Calculated properties

Al2ScN3 (P3m1), neutral N vacancy (site 6 of 6), 48 atoms/cell
functional: PBEsol
remark: doubtful: the moment doesn't fit the electron count, so bands are partly filled on this k-mesh
net magnetic moment of the simulation cell (spin only): 0.603 μ_B
largest on-site spin moment: 0.026 μ_B